1. hydroxylated monoclinic ZrO2(-111), with 4.5 bridging OH per nm², surface Zr atom (bonded to 7 O and H; 1.2 Å below the adsorbate-free surface's top heavy atom) beside intact adsorbed SiH2(NHtBu)2, coverage 0.75 per nm²: PBEsol ΔSCF on r2SCAN+rVV10 geometries (remark: its lab check passed, but had no case like this; a bond of the surface opens; less sure for a transition metal in a compound) zirconium 3d5/2 core-electron binding energy shift (ΔCEBE) from the same level in the substrate 0.30 eV